## gaseous IrHF3, name: trifluorohydridoiridium
ωB97X-D3(BJ) results
lowest Hirshfeld spin population among the fluorine atoms: 0.05
highest Hirshfeld atomic spin density on any F atom: 0.10

## gaseous CrOF4⁺, doublet, rearranged, cation of: tetrafluorooxochromium
ωB97X-D3(BJ) results
lowest Hirshfeld spin population among the fluorine atoms: -0.22
highest Hirshfeld atomic spin density on any F atom: 0.06

## gaseous RuMeF3, name: trifluoro(methyl)ruthenium
ωB97X-D3(BJ) results
remark: a ground state's spin is unsure
lowest Hirshfeld spin population among the fluorine atoms: 0.06
highest Hirshfeld atomic spin density on any F atom: 0.18

## gaseous TiHF3⁺, doublet, rearranged, cation of: trifluorohydridotitanium
ωB97X-D3(BJ) results
lowest Hirshfeld spin population among the fluorine atoms: 0.00
highest Hirshfeld atomic spin density on any F atom: 0.02